According to r2SCAN, a neutral Te-on-Tl antisite defect (TeTl) (8-fold site) in Tl₃AgTe₂ in P2₁/c, #14 (supercell size: 24 atoms) has a mean radial displacement of the defect's first coordination shell (positive outward) of 0.026 Å and a displacement d_max of the most displaced host atom of 0.503 Å. At the r2SCAN+D3(BJ)-ATM+SOC level, a P atom occupying a Sb lattice site (PSb) (site 1 of 5) in Ga₅InAsSb₅ in P3m1, #156 (1 of 20 replaced) (remark: doubtful: it includes the strain energy of another functional's geometry) shows a substitutional energy of -0.2 eV.